## MnAl3Sb3Se in Pmm2, no. 25, wavelength: 248
hybrid DFT (HSE06) results
n(248 nm, HSE06): 2.77
birefringence at 248 nm from the HSE06 band structure: 0.226

## LaNiBi intermetallic in F-43m, no. 216
DFT (r2SCAN) results
ΔEf: -0.76 eV atom⁻¹

## sodium bismuth niobium oxide (NaBi2NbO6) in Pa-3, no. 205
r2SCAN+U results
mean atomic volume: 15.8 Å³/atom

## HgGeS in Imm2, no. 44
r2SCAN+rVV10 results
density: 6.78 g/cm3
formation energy ΔEcp relative to the most competing phases: 64 meV atom⁻¹
cohesive energy: 2.75 eV atom⁻¹